Calculated properties

DFT-r2SCAN run on Y3PdAg2 (P4/mmm), at 0.5 GPa finished: cell parameter a = 3.558 angstrom, c-axis length = 10.83 angstrom, ρ_calc = 7.132 g/cm^3, nearest-neighbor distance averaged over all atoms = 3.078 angstrom, shortest bond length from Y to its first coordination sphere = 3.041 angstrom, longest Y–X distance (X = first-shell neighbor) = 3.708 angstrom
DFT-HSE06 run on Cd5SSe4 (R3m) finished: cell parameter a = 4.306 angstrom, c-axis length = 52.80 angstrom, ρ_calc = 5.346 g/cm^3, nearest-neighbor distance averaged over all atoms = 2.624 angstrom
DFT-r2SCAN run on MoAlB4 (P6/mmm) finished: cell parameter a = 2.969 angstrom, c-axis length = 6.744 angstrom, ρ_calc = 5.358 g/cm^3, nearest-neighbor distance averaged over all atoms = 1.945 angstrom
DFT-r2SCAN run on tetragonal Ta2CrIr intermetallic (P4/mmm, No. 123), at 8 GPa finished: cell parameter a = 3.097 angstrom, c-axis length = 6.216 angstrom, ρ_calc = 16.88 g/cm^3, nearest-neighbor distance averaged over all atoms = 2.658 angstrom, shortest bond length from Ta to its first coordination sphere = 2.630 angstrom, longest Ta–X distance (X = first-shell neighbor) = 3.303 angstrom